First-principles data

With DFT-r2SCAN, we obtain for Mg2Pt2In (C2/c) a nearest-neighbour Pt–Pt distance of 2.60 Å, a nearest-neighbour bond length d(Pt–In) of 2.65 Å and a nearest-neighbour bond length d(Mg–Pt) of 2.69 Å.
With DFT-r2SCAN, we obtain for Ir<sub>7</sub>V (#225) a nearest-neighbour Ir–Ir distance of 2.71 Å and a nearest-neighbour bond length d(V–Ir) of 2.71 Å.
With DFT-r2SCAN, we obtain for Cu<sub>2</sub>RuSc<sub>4</sub> (#166) a nearest-neighbour bond length d(Sc–Cu) of 2.68 Å and a nearest-neighbour bond length d(Sc–Ru) of 2.73 Å.
With DFT-r2SCAN, we obtain for H<sub>5</sub>K<sub>3</sub>Zn (#140) a nearest-neighbour bond length d(Zn–H) of 1.64 Å and a nearest-neighbour bond length d(K–H) of 2.74 Å.
Calculations on AsF<sub>9</sub>OS (#62) with r2SCAN+rVV10 yield a nearest-neighbour bond length d(S–O) of 1.38 Å, a nearest-neighbour bond length d(S–F) of 1.48 Å and a nearest-neighbour bond length d(As–F) of 1.73 Å.
Calculations on N<sub>2</sub>SeSr<sub>4</sub> (#63) with DFT-r2SCAN yield a nearest-neighbour bond length d(Sr–N) of 2.54 Å and a nearest-neighbour bond length d(Sr–Se) of 3.00 Å.
Calculations on CaCuGaLaO<sub>5</sub> (#8) with r2SCAN+U yield a nearest-neighbour bond length d(Ga–O) of 1.81 Å, a nearest-neighbour bond length d(Cu–O) of 1.91 Å, a nearest-neighbour bond length d(Ca–O) of 2.33 Å and a nearest-neighbour bond length d(La–O) of 2.42 Å.
Calculations on InNa<sub>3</sub>O<sub>4</sub>Rb<sub>2</sub> (#58) with DFT-r2SCAN yield a nearest-neighbour bond length d(In–O) of 2.07 Å, a nearest-neighbour bond length d(Na–O) of 2.24 Å and a nearest-neighbour bond length d(Rb–O) of 2.93 Å.
With r2SCAN+U+rVV10, we obtain for Cl<sub>5</sub>MnRa (#9) a nearest-neighbour bond length d(Mn–Cl) of 2.27 Å and a nearest-neighbour bond length d(Ra–Cl) of 3.26 Å.
Calculations on Cl<sub>6</sub>CsPdSc (#149) with r2SCAN+rVV10 yield a nearest-neighbour bond length d(Sc–Cl) of 2.49 Å, a nearest-neighbour bond length d(Pd–Cl) of 2.52 Å and a nearest-neighbour bond length d(Cs–Cl) of 3.42 Å.
Calculations on KTlHfF6 (P-31c) with DFT-r2SCAN yield a nearest-neighbour bond length d(Hf–F) of 2.01 Å, a nearest-neighbour bond length d(K–F) of 2.67 Å and a nearest-neighbour bond length d(Tl–F) of 2.80 Å.
Calculations on SrNiIrSn2 (I-4m2) with DFT-r2SCAN yield a nearest-neighbour bond length d(Ir–Sn) of 2.58 Å, a nearest-neighbour bond length d(Ni–Sn) of 2.58 Å and a nearest-neighbour bond length d(Sr–Sn) of 3.47 Å.
Calculations on ScHf2AgN (P4/mmm) with DFT-r2SCAN yield a nearest-neighbour bond length d(Hf–N) of 2.20 Å, a nearest-neighbour bond length d(Sc–N) of 2.20 Å and a nearest-neighbour bond length d(Hf–Ag) of 3.11 Å.
Calculations on Ca<sub>3</sub>MgPd<sub>8</sub> (#160) with DFT-r2SCAN yield a nearest-neighbour Pd–Pd distance of 2.66 Å, a nearest-neighbour bond length d(Ca–Pd) of 3.07 Å and a nearest-neighbour bond length d(Mg–Pd) of 3.07 Å.
Calculations on InMg<sub>3</sub>N (#221) with DFT-r2SCAN yield a nearest-neighbour bond length d(Mg–N) of 2.18 Å and a nearest-neighbour bond length d(Mg–In) of 3.08 Å.
With DFT-r2SCAN, we obtain for F<sub>9</sub>Li<sub>4</sub>Zn<sub>2</sub> (#165) a nearest-neighbour bond length d(Zn–F) of 1.92 Å and a nearest-neighbour bond length d(Li–F) of 1.96 Å.
Calculations on C<sub>3</sub>Cu<sub>3</sub>Mn<sub>4</sub>Y<sub>2</sub> (#15) with DFT-r2SCAN yield a nearest-neighbour bond length d(Mn–C) of 1.95 Å, a nearest-neighbour bond length d(Y–C) of 2.38 Å and a nearest-neighbour Cu–Cu distance of 2.63 Å.
Calculations on Au<sub>3</sub>Ba<sub>4</sub>Ge (#25) with DFT-r2SCAN yield a nearest-neighbour bond length d(Au–Ge) of 2.82 Å, a nearest-neighbour Au–Au distance of 2.97 Å, a nearest-neighbour bond length d(Ba–Au) of 3.34 Å and a nearest-neighbour bond length d(Ba–Ge) of 3.34 Å.
Calculations on B<sub>2</sub>Nb<sub>2</sub>Ni<sub>3</sub> (#65) with DFT-r2SCAN yield a nearest-neighbour B–B distance of 1.78 Å, a nearest-neighbour bond length d(Ni–B) of 2.24 Å, a nearest-neighbour Ni–Ni distance of 2.37 Å and a nearest-neighbour bond length d(Nb–B) of 2.39 Å.
With r2SCAN+U, we obtain for AgCl<sub>8</sub>K<sub>2</sub>Np (#10) a nearest-neighbour bond length d(Ag–Cl) of 2.37 Å, a nearest-neighbour bond length d(Np–Cl) of 2.59 Å and a nearest-neighbour bond length d(K–Cl) of 3.06 Å.
With DFT-r2SCAN, we obtain for Au<sub>2</sub>Cu<sub>4</sub>Sr<sub>3</sub> (#12) a nearest-neighbour Cu–Cu distance of 2.40 Å, a nearest-neighbour bond length d(Cu–Au) of 2.58 Å and a nearest-neighbour bond length d(Sr–Cu) of 3.22 Å.
Calculations on AgGa<sub>6</sub>Pd<sub>2</sub> (#12) with DFT-r2SCAN yield a nearest-neighbour Ga–Ga distance of 2.46 Å, a nearest-neighbour bond length d(Pd–Ga) of 2.56 Å and a nearest-neighbour bond length d(Ag–Ga) of 2.63 Å.
With r2SCAN+rVV10, we obtain for Ga<sub>2</sub>MnSe<sub>4</sub> (#111) a nearest-neighbour bond length d(Ga–Se) of 2.42 Å and a nearest-neighbour bond length d(Mn–Se) of 2.52 Å.
With DFT-r2SCAN, we obtain for Ag<sub>8</sub>Al<sub>2</sub>Zn<sub>3</sub> (#12) a nearest-neighbour bond length d(Ag–Zn) of 2.53 Å, a nearest-neighbour Zn–Zn distance of 2.58 Å and a nearest-neighbour bond length d(Ag–Al) of 2.60 Å.